Calculated properties

[RPBE+D4] chlorine diffusing through bulk iridium (remark: the same calculation in r2SCAN missed its lab check): migration barrier of the pair of substitutional Cl and a vacancy on Ir sites = 3.41 eV